Compound; Symmetry; System; Theory; Result
Sc₄Ag₂ZnAl intermetallic; R3̄m, #166; -; DFT (r2SCAN); "lattice constant a 4.806 Å; lattice constant c 23.50 Å"
magnesium ruthenium oxide MgRuO₄; P2/c, #13; (001) surface, 7.6 Å film; optB86b-vdW; density of states within about 0.2 eV of the Fermi level 0.612 states/eV per atom